First-principles data

At the RPBE level, a lone Ge ad-atom on Pd(111) (remark: not checked against measurements; the slab's magnetism may be an artefact) shows an adsorption energy from the free atom (negative if bound) of -4.716 eV. According to rev-vdW-DF2, a single boron adatom on a bare RuAl(110) surface (remark: not checked against measurements) has an adsorption energy from the free atom (negative if bound) of -6.379 eV. At the rev-vdW-DF2 level, a single boron adatom on a bare TiC(100) surface (remark: not checked against measurements) shows an adsorption energy from the free atom (negative if bound) of -5.491 eV. According to r2SCAN+rVV10, a lone Co ad-atom on Nb(100) (remark: this method missed its lab check on metal adatoms) has an adsorption energy from the free atom (negative if bound) of -4.873 eV. According to rev-vdW-DF2, a single lead adatom on a bare AlN(101̄0) surface (remark: the same calculation in r2SCAN+rVV10 missed its lab check on metal adatoms) has an adsorption energy from the free atom (negative if bound) of -2.638 eV. According to DFT (PBEsol), the Zn adatom on single-layer 1T-ZrS₂ (remark: the same calculation in r2SCAN+rVV10 missed its lab check on metal adatoms) has an adsorption energy from the free atom (negative if bound) of -0.708 eV. According to DFT (PBEsol), a single cobalt adatom on Al(111) whose surface layer is a quarter Si (remark: the same calculation in r2SCAN+rVV10 missed its lab check on metal adatoms; the adatom is metastable, as it's lower once it enters or rearranges the surface; it's partly embedded in the top layer; the added element's arrangement is assumed) has an adsorption energy from the free atom (negative if bound) of -5.569 eV. According to r2SCAN+rVV10, a Pd monomer on the bare TiN(111) surface with Ti termination (remark: this method missed its lab check on metal adatoms; the slab's magnetism may be an artefact) has an adsorption energy from the free atom (negative if bound) of -5.008 eV. At the RPBE level, a single cobalt adatom on Ta(110) whose surface layer is a quarter Pd (remark: the same calculation in r2SCAN+rVV10 missed its lab check on metal adatoms; functionals disagree on its spin; the added element's arrangement is assumed) shows an adsorption energy from the free atom (negative if bound) of -3.931 eV. According to HSE06+D3(BJ)//r2SCAN+rVV10, a single Cr adatom on monolayer 1T-HfS2 (remark: the same calculation in r2SCAN+rVV10 missed its lab check on metal adatoms; the program warned about an electronic state; may depend on the cell and k-mesh) has an adsorption energy from the free atom (negative if bound) of -2.315 eV. According to DFT (PBEsol), a single cobalt adatom on Cu(111) whose surface layer is a quarter Pb (remark: the same calculation in r2SCAN+rVV10 missed its lab check on metal adatoms; the added element's arrangement is assumed) has an adsorption energy from the free atom (negative if bound) of -3.701 eV. At the r2SCAN+rVV10 level, Au adatom on graphene, biaxial tensile strain ε = 1.5%, single-adatom limit (remark: this method missed its lab check on metal adatoms) shows an adsorption energy from the free atom (negative if bound) of -0.528 eV. At the DFT (PBEsol) level, a lone Co ad-atom on Ir(110) (remark: the same calculation in r2SCAN+rVV10 missed its lab check on metal adatoms) shows an adsorption energy from the free atom (negative if bound) of -5.591 eV. At the RPBE level, a single Sb adatom on bare NiAl(110) (remark: not checked against measurements) shows an adsorption energy from the free atom (negative if bound) of -2.983 eV. At the RPBE level, a lone C ad-atom on Mo(211) (remark: not checked against measurements) shows an adsorption energy from the free atom (negative if bound) of -7.130 eV. According to r2SCAN+rVV10, a single Ni adatom on Ag(111) under 3% of biaxial compression (remark: this method missed its lab check on metal adatoms) has an adsorption energy from the free atom (negative if bound) of -2.474 eV.